The (10-10) face of wurtzite beryllium telluride was studied in r2SCAN+rVV10, where its VBM depth below vacuum equals 5.4 eV.
Within r²SCAN, perovskite LiNiH3 (spin-orbit: if heavy) is found to have a logarithmic average phonon frequency ω_log in r2SCAN, including any spin-orbit correction of 75.2 meV and a λ⟨ω²⟩ (r2SCAN, with any SOC correction) of 3563 meV².